a-InGaZnO$_{4}$ at a low density of 4.75 g/cm³, O atom (bonded to 2 In, 1 Ga and 1 Zn; 3.20 Å from the defect) at an O vacancy (charge +2; the missing O was bonded to 2 In and 1 Ga; nearest metals Ga at 1.7 Å, In at 2.5 Å, In at 2.7 Å, Zn at 3.1 Å and In at 3.4 Å)
functional: LAK on r2SCAN geometries
remark: such values missed their lab check; a learned potential made the glass
C_Q (e²qQ/h) of ¹⁷O: -1.83 MHz

amorphous phase of In-Ga-Zn-O with 3:1:2 cation stoichiometry, O atom (bonded to 1 In, 1 Ga and 1 Zn; 3.77 Å from the defect) at interstitial H (charge +1; as a hydroxyl; nearest metals In at 2.6 Å, In at 2.7 Å, In at 2.8 Å, Ga at 2.8 Å and In at 2.9 Å)
functional: LAK on r2SCAN geometries
remark: such values missed their lab check; a learned potential made the glass
C_Q (e²qQ/h) of ¹⁷O: 4.15 MHz